DFT results

At the DFT-r2SCAN level, Cu grain-boundary diffusion in the Σ = 11 (113)[1$\bar{1}$0] symmetric tilt GB of FCC Ir (remark: this method missed its lab check) shows a migration barrier of the pair of substitutional Cu and a vacancy on Ir sites (along [1-10]) of 1.31 eV and a migration barrier of the pair of substitutional Cu and a vacancy on Ir sites (along [33-2]) of 2.39 eV.